First-principles data

According to GGA-PBE, K₂Ag (space group P6/mmm, No. 191) has a heat of formation of 0.2 eV atom⁻¹.